bare TiN(100) versus amorphous SiO2 with 4.1 OH per nm², initial uptake of MoCl5 after the inhibitor 3-hexyne (100 Pa; a full layer wherever it stays), precursor at 10 Pa
functional: transition-state theory on r2SCAN+rVV10 (no better than guessing on published processes)
remark: this method missed its lab check on sticking probabilities; first steps on ideal surfaces, not a film's selectivity; one patch of a glass that a learned potential made; the slab has a lower form; this approach missed its lab check on selectivity; uptake on SiO2 may be too low; uptake on TiN(100) is rough
lg of the uptake rate on TiN(100) relative to that on SiO2, at 250 °C: 1.0
lg of the uptake rate on TiN(100) relative to that on SiO2, at 400 °C: 1.8